Calculated properties

At the transition-state theory on r2SCAN+rVV10 level, the etch step (*O)2Si(OH)2 + H2O(g) + H2O(g) → (*O)Si(OH)3 + *OH + H2O(g) (H2O breaking the Si-O back bond, with a second H2O as the proton's relay; once the site has reacted with 1 H2O) on amorphous SiO2 with 1.4 free OH per nm² (at the Si that starts bonded to O at 1.61, O at 1.62, O at 1.63 and O at 1.63 Å, whose 1.63 Å bond breaks, 1.45 nm² cell) (remark: this method missed its lab check on barriers; one patch of a glass that a learned potential made; one site of one small amorphous model; the barrier may be largely the molecule's release from another site; the products lie above the transition state; the surface is metastable, as it has a lower form) shows a decadic logarithm of the barrier-crossing rate constant in s⁻¹ from the adsorbed state at 25 °C of -3.8, a decadic logarithm of the barrier-crossing rate constant in s⁻¹ from the adsorbed state at 250 °C of 3.6 and a decadic logarithm of the barrier-crossing rate constant in s⁻¹ from the adsorbed state at 600 °C of 7.6.

According to transition-state theory on RPBE//r2SCAN+rVV10, the reaction TaCl5 → TaCl4* + Cl* (dissociative adsorption) on clean Co(0001) (surface supercell of 0.84 nm²) (remark: r2SCAN+rVV10 missed its lab check on barriers) has a log k (base 10, s⁻¹) referenced to the adsorbed state, T = 100 °C of 11.3, a log k (base 10, s⁻¹) referenced to the adsorbed state, T = 200 °C of 11.6, a log k (base 10, s⁻¹) referenced to the adsorbed state, T = 300 °C of 11.7 and a log k (base 10, s⁻¹) referenced to the adsorbed state, T = 400 °C of 11.8.

According to transition-state theory on RPBE//r2SCAN+rVV10, the etch step (*Ge)Si(OH)3 + HF(g) + H2O(g) → *GeH + H2O(g) + SiF(OH)3(g) (HF breaking the last Si-Ge back bond, with H2O as the proton's relay) on hydrogen-terminated germanium (111) with one Ge-H bond per top-layer atom (in-plane cell area of 1.25 nm²) (remark: r2SCAN+rVV10 missed its lab check on barriers) has a decadic logarithm of the barrier-crossing rate constant in s⁻¹ from the adsorbed state at 25 °C of -10.8, a decadic logarithm of the barrier-crossing rate constant in s⁻¹ from the adsorbed state at 250 °C of -1.6 and a decadic logarithm of the barrier-crossing rate constant in s⁻¹ from the adsorbed state at 600 °C of 3.2.

According to transition-state theory on r2SCAN+rVV10, the reaction PH2C(CH3)3(g) → PHC(CH3)3* + H* (dissociative adsorption; PHC(CH3)3 goes to the Al atom and H to the As atom) at two bonded surface atoms (bare Al and bare As) on clean (110)-oriented AlAs surface (simulation cell of area 1.36 nm²) (remark: this method missed its lab check on barriers) has a decadic logarithm of the unimolecular rate constant (s⁻¹) for reaction of the adsorbed complex at 400 °C of 2.7, a decadic logarithm of the unimolecular rate constant (s⁻¹) for reaction of the adsorbed complex at 550 °C of 4.6 and a decadic logarithm of the unimolecular rate constant (s⁻¹) for reaction of the adsorbed complex at 700 °C of 5.9.

According to transition-state theory on rev-vdW-DF2//r2SCAN+rVV10, the reaction SiH2Cl* → SiH2* + Cl* (decomposition of an adsorbed fragment; the group's Cl moves to a surface Si atom that is three or more bonds from its site, and its Si atom bonds to a surface Si atom that is two bonds from its site) at the two atoms of one dimer (Si-SiH2Cl and Si-Cl) on otherwise clean Si(001)-2×1 with its in-plane lattice constant strained by −1.5% (surface supercell of 2.29 nm²) (remark: r2SCAN+rVV10 missed its lab check on barriers; a state with two lone dangling bonds may have a lower, spin-polarized form; the reference surface relaxed to a lower form) has a log10 k (k in s⁻¹) at 400 °C of 8.6 and a log10 k (k in s⁻¹) at 600 °C of 9.3.

According to transition-state theory on ωB97M-V//r2SCAN+rVV10, the ligand transfer F* + AlCl2(CH3) → Cl* + AlFCl(CH3), which hands Cl to a top Al atom (originally bonded to 2 O and 2 F) on fluorinated α-Al$_2$O$_3$(0001) with 10.2 F/nm² (cell area 1.37 nm²) (remark: r2SCAN+rVV10 missed its lab check on barriers; a higher saddle may lie on the way; a lower path may exist; the products lie above the transition state; the starting site has a lower form) has a common logarithm of the elementary-step rate constant in s⁻¹ at 150 °C, referenced to the adsorbed state of 5.4, a common logarithm of the elementary-step rate constant in s⁻¹ at 250 °C, referenced to the adsorbed state of 6.8 and a common logarithm of the elementary-step rate constant in s⁻¹ at 350 °C, referenced to the adsorbed state of 7.7.

At the transition-state theory on HSE06-D3(BJ)//r2SCAN+rVV10 with a ωB97M-V cluster correction level, the reaction N-Zr(NMe2)3* + N2H4 → N-Zr(NMe2)2(NHNH2)* + HNMe2 (co-reactant's ligand exchange; following N-H* + Zr(NMe2)4 → N-Zr(NMe2)3* + HNMe2; the grafted Zr is bonded to one NH and one NH2 of the surface) on β-Si$_3$N$_4$(0001) surface with 6.0 NH$_2$/nm² and 6.0 NH/nm² (simulation cell of area 1.50 nm²) (remark: r2SCAN+rVV10 missed its lab check on barriers) shows a decadic logarithm of the unimolecular rate constant (s⁻¹) for reaction of the adsorbed complex at 100 °C of -1.7, a decadic logarithm of the unimolecular rate constant (s⁻¹) for reaction of the adsorbed complex at 200 °C of 1.4, a decadic logarithm of the unimolecular rate constant (s⁻¹) for reaction of the adsorbed complex at 300 °C of 3.4 and a decadic logarithm of the unimolecular rate constant (s⁻¹) for reaction of the adsorbed complex at 400 °C of 4.8.

According to transition-state theory on r2SCAN+rVV10, the reaction AsH2C(CH3)3(g) → AsHC(CH3)3* + H* (dissociative adsorption; AsHC(CH3)3 goes to the In atom and H to the As atom) at a threefold atom at the trench's edge and the dimer atom that it bears (bare In and bare As) on clean InAs(001)-β2(2×4) (2.96 nm² cell) (remark: this method missed its lab check on barriers) has a log k (base 10, s⁻¹) referenced to the adsorbed state, T = 400 °C of 5.3, a log k (base 10, s⁻¹) referenced to the adsorbed state, T = 550 °C of 6.7 and a log k (base 10, s⁻¹) referenced to the adsorbed state, T = 700 °C of 7.6.

According to transition-state theory on r2SCAN+rVV10, the reaction Ge2H5* → GeH2* + GeH3* (decomposition of an adsorbed fragment; the group's GeH3 moves to a surface Ge atom that is three or more bonds from its site, and its Ge atom bonds to a surface Ge atom that is bonded to its site) at the two atoms of one dimer (Ge-Ge2H5 and Ge-H) on otherwise clean Si(001)-(2×1) with a Ge top layer (surface supercell of 2.36 nm²) (remark: this method missed its lab check on barriers; a lower path may exist; other bonds change too; the reference surface relaxed to a lower form) has a log10 k (k in s⁻¹) at 400 °C of -3.3 and a log10 k (k in s⁻¹) at 600 °C of 0.7.

According to transition-state theory on rev-vdW-DF2//r2SCAN+rVV10, the reaction Me* → CH2* + H* (ligand's decomposition on a metal; following CH4 → Me* + H) on bare W(110) (1.13 nm² cell) has a log10 k (k in s⁻¹) at 100 °C of 7.1, a log10 k (k in s⁻¹) at 200 °C of 8.5, a log10 k (k in s⁻¹) at 300 °C of 9.3 and a log10 k (k in s⁻¹) at 400 °C of 9.9.

According to transition-state theory on r2SCAN+rVV10, the etch step *RuOCl2 + *Cl → RuOCl3(g) (the Ru is an adatom, and takes Cl from the terrace) on Ru(10$\bar{1}$0) with 1.1 Cl/nm² on the terrace (cell area 0.92 nm²) (remark: not checked against measurements; r2SCAN+rVV10's magnetism here may be an artefact; the products lie above the transition state) has a log10 k for crossing the barrier at 25 °C (k in s⁻¹) of 3.2, a log10 k for crossing the barrier at 250 °C (k in s⁻¹) of 7.3 and a log10 k for crossing the barrier at 600 °C (k in s⁻¹) of 9.5.

According to transition-state theory on rev-vdW-DF2//r2SCAN+rVV10, the reaction C5H5* → C5H4* + H* (ligand's decomposition on a metal; following CpH → C5H5* + H) on bare Pt(111) (1.07 nm² cell) (remark: its electronic state is in doubt) has a log10 k (k in s⁻¹) at 100 °C of -3.3, a log10 k (k in s⁻¹) at 200 °C of 0.4, a log10 k (k in s⁻¹) at 300 °C of 2.8 and a log10 k (k in s⁻¹) at 400 °C of 4.6.